DFT results

Crystal & Functional & Remark & Cahill minimum lattice thermal conductivity at 300 K [W/m·K] & Glass-limit thermal conductivity from Cahill's formula for T ≫ Θ$_D$ [W/m·K] & Longitudinal sound speed c$_L$ [km s⁻¹] & Transverse sound velocity v$_t$ [km s⁻¹] \\
\hline
a-Ti$_{0.61}$Nb$_{0.39}$O$_{2.195}$ & r²SCAN+rVV10 & a learned potential made the glass & 1.0 & 1.2 & 5.48 & 2.97 \\